Calculations on single Mn atom on unsupported graphene with a six-carbon hole (one ring) functionalized with F, one per rim atom on all 6 rim atoms with HSE06+rVV10 on r²SCAN+rVV10 geometries (remark: the same calculation in r2SCAN+rVV10 missed its lab check; a lower state that displaces an atom of the sheet isn't counted) yield a binding energy (at its deepest site, against the free atom, positive if bound) of 0.23 eV and an energy relative to an adatom on the pristine sheet (at its deepest site) of -0.20 eV.

Calculations on one Mo atom on free-standing graphene with a six-atom hole (one ring) with r²SCAN+rVV10 (remark: this method missed its lab check) yield a binding energy (at its deepest site, against the free atom, positive if bound) of 7.34 eV, an energy relative to bulk Mo (at its deepest site) of -1.35 eV and an energy relative to an adatom on the pristine sheet (at its deepest site) of -7.04 eV.

With r²SCAN+rVV10, we obtain for one Ti atom on free-standing monolayer 1H-WS2 with two neighbouring S vacancies in the upper face (remark: this method missed its lab check) a binding energy (at its deepest site, against the free atom, positive if bound) of 4.99 eV, an energy relative to the free atom (at the transition state for passing through) of -0.98 eV, an energy relative to bulk Ti (at its deepest site) of -0.12 eV, an energy relative to bulk Ti (at the transition state for passing through) of 3.89 eV, an energy relative to an adatom on the pristine sheet (at its deepest site) of -3.12 eV and an energy relative to an adatom on the pristine sheet (at the transition state for passing through) of 0.89 eV.

Calculations on single ruthenium adatom on suspended monolayer NbS₂ (1H polytype) without defects with RPBE on rev-vdW-DF2 geometries (remark: the same calculation in r2SCAN+rVV10 missed its lab check) yield a binding energy (at its deepest site, against the free atom, positive if bound) of 5.30 eV and an energy relative to the free atom (at the transition state for passing through) of -2.33 eV.

With r²SCAN+rVV10, we obtain for single Ir atom on freestanding pristine monolayer TiS₂ in the 1T phase (remark: this method missed its lab check) a binding energy (at its deepest site, against the free atom, positive if bound) of 5.47 eV, an energy relative to the free atom (at the transition state for passing through) of -4.03 eV, an energy relative to bulk Ir (at its deepest site) of 2.11 eV and an energy relative to bulk Ir (at the transition state for passing through) of 3.55 eV.

With RPBE on r²SCAN+rVV10 geometries, we obtain for one potassium atom on free-standing monolayer 1H-WSe₂ with a vacancy of one tungsten and all its six selenium neighbours (remark: the same calculation in r2SCAN+rVV10 missed its lab check; the empty opening is metastable) a binding energy (at its deepest site, against the free atom, positive if bound) of 2.86 eV, an energy relative to the free atom (at the transition state for passing through) of -1.93 eV, an energy relative to an adatom on the pristine sheet (at its deepest site) of -2.40 eV and an energy relative to an adatom on the pristine sheet (at the transition state for passing through) of -1.47 eV.

With r²SCAN+rVV10, we obtain for one Ir atom on free-standing monolayer h-BN with a divacancy (remark: this method missed its lab check) a binding energy (at its deepest site, against the free atom, positive if bound) of 9.29 eV, an energy relative to the free atom (at the transition state for passing through) of -8.62 eV, an energy relative to bulk Ir (at its deepest site) of -1.71 eV, an energy relative to bulk Ir (at the transition state for passing through) of -1.04 eV, an energy relative to an adatom on the pristine sheet (at its deepest site) of -8.22 eV and an energy relative to an adatom on the pristine sheet (at the transition state for passing through) of -7.56 eV.

Calculations on one Au atom on free-standing graphene with a divacancy whose 4 rim atoms are replaced by O with rev-vdW-DF2 on r²SCAN+rVV10 geometries (remark: the same calculation in r2SCAN+rVV10 missed its lab check) yield a binding energy (at its deepest site, against the free atom, positive if bound) of 1.07 eV, an energy relative to the free atom (at the transition state for passing through) of 1.30 eV, an energy relative to an adatom on the pristine sheet (at its deepest site) of -0.70 eV and an energy relative to an adatom on the pristine sheet (at the transition state for passing through) of 1.68 eV.

With HSE06+rVV10 on r²SCAN+rVV10 geometries, we obtain for one W atom on free-standing graphene with a single C vacancy, at 4% biaxial tension (remark: the same calculation in r2SCAN+rVV10 missed its lab check) a binding energy (at its deepest site, against the free atom, positive if bound) of 9.61 eV, an energy relative to the free atom (at the transition state for passing through) of -7.15 eV, an energy relative to an adatom on the pristine sheet (at its deepest site) of -8.80 eV and an energy relative to an adatom on the pristine sheet (at the transition state for passing through) of -6.35 eV.

With rev-vdW-DF2, we obtain for single titanium adatom on suspended monolayer NbS₂ (1H polytype) without defects (remark: the same calculation in r2SCAN+rVV10 missed its lab check) a binding energy (at its deepest site, against the free atom, positive if bound) of 7.05 eV, an energy relative to the free atom (at the transition state for passing through) of -3.84 eV, an energy relative to bulk Ti (at its deepest site) of -1.67 eV and an energy relative to bulk Ti (at the transition state for passing through) of 1.54 eV.

With RPBE on r²SCAN+rVV10 geometries, we obtain for single Hf atom on freestanding pristine monolayer SnS₂ in the 1T phase (remark: the same calculation in r2SCAN+rVV10 missed its lab check; may not be converged) a binding energy (at its deepest site, against the free atom, positive if bound) of 8.38 eV and an energy relative to the free atom (at the transition state for passing through) of -4.60 eV.

With RPBE on rescaled r²SCAN geometries, we obtain for the interstitial C-C pair in tetragonal CuAl₂ (I4/mcm) (structure: θ phase, supercell: 96 sites, pair distance: 3.21 Å, shared host neighbors: 2, Al neighbors of each C: 5) (remark: not checked against measurements) a binding energy (positive if they attract) of 0.402 eV.

Calculations on Bi adatom on free-standing 1H-MoS₂ monolayer with a MoS_3 vacancy cut from the upper face, one Mo removed with three of its S neighbours with RPBE on r²SCAN+rVV10 geometries (remark: the same calculation in r2SCAN+rVV10 missed its lab check) yield a binding energy (at its deepest site, against the free atom, positive if bound) of 1.62 eV, an energy relative to the free atom (at the transition state for passing through) of -0.13 eV, an energy relative to an adatom on the pristine sheet (at its deepest site) of -1.67 eV and an energy relative to an adatom on the pristine sheet (at the transition state for passing through) of -0.18 eV.

With HSE06+rVV10 on r²SCAN+rVV10 geometries, we obtain for single Ru atom on suspended single-layer 1H-WS₂ with one V_S in the top face (remark: the same calculation in r2SCAN+rVV10 missed its lab check) a binding energy (at its deepest site, against the free atom, positive if bound) of 4.70 eV, an energy relative to the free atom (at the transition state for passing through) of 0.55 eV, an energy relative to an adatom on the pristine sheet (at its deepest site) of -2.47 eV and an energy relative to an adatom on the pristine sheet (at the transition state for passing through) of 2.78 eV.

Calculations on one Zn atom on free-standing graphene with a divacancy whose 4 rim atoms each carry one H with HSE06+rVV10 on r²SCAN+rVV10 geometries (remark: the same calculation in r2SCAN+rVV10 missed its lab check) yield a binding energy (at its deepest site, against the free atom, positive if bound) of 0.18 eV, an energy relative to the free atom (at the transition state for passing through) of 2.58 eV, an energy relative to an adatom on the pristine sheet (at its deepest site) of -0.03 eV and an energy relative to an adatom on the pristine sheet (at the transition state for passing through) of 2.73 eV.

With RPBE on rev-vdW-DF2 geometries, we obtain for single Pt atom on suspended single-layer 1H-TaS₂ with one V_S in the top face (remark: the same calculation in r2SCAN+rVV10 missed its lab check) a binding energy (at its deepest site, against the free atom, positive if bound) of 4.97 eV, an energy relative to the free atom (at the transition state for passing through) of -2.10 eV, an energy relative to an adatom on the pristine sheet (at its deepest site) of -1.90 eV and an energy relative to an adatom on the pristine sheet (at the transition state for passing through) of 0.98 eV.

Calculations on the pair of off-center substitutional C atoms on Ni sites in cubic NiAl (Pm3̄m) (CsCl-type, supercell with 108 lattice sites) with RPBE on rescaled r²SCAN geometries (remark: not checked against measurements; the lone C has another site of nearly the same energy; may include binding to the vacancy beside C; the two sharing one site, which wasn't tried, may be lower) yield a binding energy (of the most stable configuration found, positive if they attract) of 1.400 eV.

With HSE06-D3(BJ) on r²SCAN+rVV10 geometries, we obtain for one O atom on defective freestanding ML h-BN (single V_N) (the relaxed defect's two sides differ, and one is called the upper) (remark: barely checked against measurements) a binding energy (at its deepest site, against the free atom, positive if bound) of 9.29 eV, an energy relative to ½ O2 (at its deepest site) of -6.61 eV and an energy relative to an adatom on the pristine sheet (at its deepest site) of -7.90 eV.

Calculations on isolated Mg atom on substrate-free 1T-TiS₂ single layer with a cross-layer S vacancy pair on nearest-neighbour top and bottom sites with RPBE on r²SCAN+rVV10 geometries (remark: the same calculation in r2SCAN+rVV10 missed its lab check; the empty opening is metastable) yield a binding energy (at its deepest site, against the free atom, positive if bound) of 1.52 eV, an energy relative to the free atom (at the transition state for passing through) of -0.24 eV, an energy relative to an adatom on the pristine sheet (at its deepest site) of 0.60 eV and an energy relative to an adatom on the pristine sheet (at the transition state for passing through) of 1.88 eV.

With HSE06+rVV10 on r²SCAN+rVV10 geometries, we obtain for one copper atom on an unsupported 1T-phase HfS₂ monolayer with one sulfur vacancy on the upper side (remark: the same calculation in r2SCAN+rVV10 missed its lab check) a binding energy (at its deepest site, against the free atom, positive if bound) of 3.35 eV, an energy relative to the free atom (at the transition state for passing through) of -1.57 eV, an energy relative to an adatom on the pristine sheet (at its deepest site) of -0.95 eV and an energy relative to an adatom on the pristine sheet (at the transition state for passing through) of 0.83 eV.

Calculations on single V atom on unsupported 1H-phase TaS₂ monolayer with one Ta atom removed with r²SCAN+rVV10 on rev-vdW-DF2 geometries (remark: this method missed its lab check; noisy, as this method makes the sheet falsely magnetic) yield a binding energy (at its deepest site, against the free atom, positive if bound) of 10.46 eV and an energy relative to an adatom on the pristine sheet (at its deepest site) of -5.92 eV.

Calculations on one Ta adatom on free-standing monolayer 1H-MoS₂ with a 21.8° pentagon-heptagon tilt boundary containing S-S bonds with HSE06+rVV10 on r²SCAN+rVV10 geometries (remark: the same calculation in r2SCAN+rVV10 missed its lab check) yield a binding energy (at its deepest site, against the free atom, positive if bound) of 10.60 eV and an energy relative to an adatom on the pristine sheet (at its deepest site) of -7.67 eV.

With RPBE on rescaled r²SCAN geometries, we obtain for interstitial C paired with Zn substituting for Cu in cubic Cu (Fm3̄m) (108-site cell, d_pair = 4.02 Å, 1 host neighbor in common, CN(C–Cu) = 6) (remark: not checked against measurements) a binding energy (positive if they attract) of 0.011 eV.

With rev-vdW-DF2 on r²SCAN+rVV10 geometries, we obtain for one Ti atom on free-standing pristine monolayer 1T-HfS2 (remark: the same calculation in r2SCAN+rVV10 missed its lab check; may not be converged) a binding energy (at its deepest site, against the free atom, positive if bound) of 4.70 eV and an energy relative to the free atom (at the transition state for passing through) of -1.87 eV.

Calculations on free-standing defect-free H-phase MoS₂ monolayer with one Au adatom, at 4% biaxial tensile strain with r²SCAN+rVV10 (remark: this method missed its lab check) yield a binding energy (at its deepest site, against the free atom, positive if bound) of 1.07 eV, an energy relative to the free atom (at the transition state for passing through) of 1.93 eV, an energy relative to bulk Au (at its deepest site) of 2.74 eV and an energy relative to bulk Au (at the transition state for passing through) of 5.74 eV.

With DFT (r2SCAN), we obtain for the N_i-O_i defect pair in cubic Al (Fm3̄m) (108-site supercell, pair separation 2.75 Å, 1 common host neighbor, N coordinated by 4 Al and O by 4 Al) (remark: not checked against measurements; the interaction reaches far, so further shells and periodic images may matter) a binding energy (positive if they attract) of 0.374 eV.

With HSE06+rVV10 on r²SCAN+rVV10 geometries, we obtain for a lone Pb atom on free-standing graphene with a 4-vacancy cluster comprising one C site and its three adjacent sites (remark: the same calculation in r2SCAN+rVV10 missed its lab check) a binding energy (at its deepest site, against the free atom, positive if bound) of 2.29 eV, an energy relative to the free atom (at the transition state for passing through) of 0.02 eV, an energy relative to an adatom on the pristine sheet (at its deepest site) of -1.83 eV and an energy relative to an adatom on the pristine sheet (at the transition state for passing through) of 0.48 eV.

With rev-vdW-DF2 on r²SCAN+rVV10 geometries, we obtain for one manganese atom on free-standing monolayer 1H-WS₂ with oxygen in place of one sulfur of the upper face (remark: the same calculation in r2SCAN+rVV10 missed its lab check) a binding energy (at its deepest site, against the free atom, positive if bound) of 0.89 eV, an energy relative to the free atom (at the transition state for passing through) of 2.13 eV, an energy relative to an adatom on the pristine sheet (at its deepest site) of -0.45 eV and an energy relative to an adatom on the pristine sheet (at the transition state for passing through) of 2.57 eV.

With HSE06+rVV10 on r²SCAN+rVV10 geometries, we obtain for single Zn atom on freestanding pristine monolayer ZrS₂ in the 1T phase (remark: the same calculation in r2SCAN+rVV10 missed its lab check; may not be converged) a binding energy (at its deepest site, against the free atom, positive if bound) of 0.07 eV and an energy relative to the free atom (at the transition state for passing through) of 2.63 eV.

Calculations on one Cr atom on free-standing monolayer 1H-WSe2 with O in place of one Se of the upper face with rev-vdW-DF2 on r²SCAN+rVV10 geometries (remark: the same calculation in r2SCAN+rVV10 missed its lab check) yield a binding energy (at its deepest site, against the free atom, positive if bound) of 1.10 eV, an energy relative to the free atom (at the transition state for passing through) of 0.61 eV, an energy relative to an adatom on the pristine sheet (at its deepest site) of -0.21 eV and an energy relative to an adatom on the pristine sheet (at the transition state for passing through) of 1.50 eV.

Calculations on Ga adatom on free-standing graphene with a divacancy having 4 edge C atoms substituted by O with r²SCAN+rVV10 (remark: this method missed its lab check) yield a binding energy (at its deepest site, against the free atom, positive if bound) of 1.26 eV, an energy relative to the free atom (at the transition state for passing through) of 0.38 eV, an energy relative to bulk Ga (at its deepest site) of 1.78 eV, an energy relative to bulk Ga (at the transition state for passing through) of 3.42 eV, an energy relative to an adatom on the pristine sheet (at its deepest site) of -0.27 eV and an energy relative to an adatom on the pristine sheet (at the transition state for passing through) of 1.37 eV.

With RPBE on r²SCAN+rVV10 geometries, we obtain for one Zn atom on free-standing monolayer 1T-SnS2 with two S vacancies, one in each face and as close as they can be (remark: the same calculation in r2SCAN+rVV10 missed its lab check) a binding energy (at its deepest site, against the free atom, positive if bound) of 0.12 eV, an energy relative to the free atom (at the transition state for passing through) of 0.59 eV, an energy relative to an adatom on the pristine sheet (at its deepest site) of 0.23 eV and an energy relative to an adatom on the pristine sheet (at the transition state for passing through) of 0.95 eV.